compound, symmetry, case, theory, remark, E_surf [J/m²]
Ge2Sb2Te5(010) surface, Cm, 12.0 Å slab, GGA-PBEsol, -, 0.23
FeSi-type RuSi, P213, "(001) surface, 4.7 Å film", RPBE, doubtful: it includes the strain energy of another functional's geometry, 1.78
HfO4Ti(001) surface, C2/m, 21.7 Å slab, GGA-PBE, doubtful: it includes the strain energy of another functional's geometry, 0.82
MoNbW(100) surface, Fmm2, 6.4 Å slab, MACE-MPA-0 (machine-learned potential), -, 3.18
Ni2GeSi, Pmm2, "(110) surface, 9.1 Å film", PET-OMat-S (machine-learned potential), -, 0.79
RhAl3, Pm-3m, "(111) surface, 6.7 Å film", GGA-PBE, doubtful: it includes the strain energy of another functional's geometry, 0.73
MoSi4W(100) surface, C2/m, 11.8 Å slab, GGA-PBE, -, 2.41
A-type La2O3(11-20) surface, -, 5.9 Å slab, MACE-MPA-0 (machine-learned potential), -, 1.08
Cs5Sb3Sr2(100) surface, I4/mmm, 8.8 Å slab, r²SCAN, doubtful: it includes the strain energy of another functional's geometry, 0.31
AgAu(010) surface, Pmmn, 6.1 Å slab, SevenNet-0 (machine-learned potential), -, 0.90
NbReSi(10-10) surface, P-62m, 17.9 Å slab, r²SCAN, doubtful: it includes the strain energy of another functional's geometry, 2.70
AlN2Sc(11-20) surface, R3m, 9.8 Å slab, rSCAN, doubtful: it includes the strain energy of another functional's geometry, 1.51
BInP2(11-20) surface, R3m, 5.5 Å slab, GGA-PBE, -, 0.06
Be3ZnO4, Amm2, "(010) surface, 10.2 Å film", GGA-PBE, -, 3.24
AlGeNa(100) surface, P4/nmm, 6.3 Å slab, PET-OMat-S (machine-learned potential), -, 0.56
Ruddlesden-Popper Ba2O4Sn(001) surface, -, 13.2 Å slab, PET-OMAD-S (machine-learned potential), -, 0.51
rock-salt CsCl, Fm-3m, "(110) surface, 12.2 Å film", GGA-PBE, doubtful: it includes the strain energy of another functional's geometry, 0.18
Na4H3F, P4/mmm, "(110) surface, 4.7 Å film", PBEsol+D3(BJ), doubtful: it includes the strain energy of another functional's geometry, 0.45
HgPbSTe(11-20) surface, R3m, 7.2 Å slab, PET-MAD-S 1.6 (machine-learned potential), -, 0.15
O4SiSn(100) surface, I-4, 10.5 Å slab, MACE-MPA-0 (machine-learned potential), -, 0.70
fluorite-type H2Lu(111) surface, Fm-3m, 14.5 Å slab, revPBE+D3(BJ), doubtful: it includes the strain energy of another functional's geometry, 1.32
Ge2HfSn(11-20) surface, R3m, 17.4 Å slab, GGA-PBE, "doubtful: the cells may differ in a second way, such as a distortion that only some of them made, so their differences needn't come from the stated change", -1.00
β-Ga2O3, C2/m, "(001) surface, 22.3 Å film", rev-vdW-DF2, doubtful: it includes the strain energy of another functional's geometry, 1.46
In6N5P(10-10) surface, P31m, 16.4 Å slab, LDA, doubtful: it includes the strain energy of another functional's geometry, 1.43